Zr$_{6}$Si$_{2}$Al in P$\bar{6}$2m / HSE06 (remark: doubtful: it includes the strain energy of another functional's geometry) / formation enthalpy: -0.61 eV atom⁻¹
PdPt$_{3}$Al$_{8}$ in Pm$\bar{3}$m / HSE06 (remark: doubtful: it includes the strain energy of another functional's geometry) / formation enthalpy: -0.94 eV atom⁻¹